DFT results

O8SrThV2 (I-4m2) was studied in r2SCAN shifted to the HSE06 gap, where its n⊥c (λ = 589 nm) equals 1.99 and its index of refraction along c at a wavelength of 589 nm equals 2.17. Within r2SCAN shifted to the HSE06 gap, F7HfIn3 (Cm) is found to have a refractive index n for 589 nm light polarised nearly normal to the b–c plane of 1.87, a nb(589 nm) of 1.99 and a refractive index at 8° from [001] at a wavelength of 589 nm of 2.05. Within r2SCAN shifted to the HSE06 gap, GaO6PrTe (P-31c) is found to have a n⊥c (λ = 589 nm) of 1.89 and an index of refraction along c at a wavelength of 589 nm of 1.88. Within r2SCAN shifted to the HSE06 gap, Cd2GaNaS4 (I-42m) is found to have a n⊥c (λ = 589 nm) of 2.30 and an index of refraction along c at a wavelength of 589 nm of 2.28.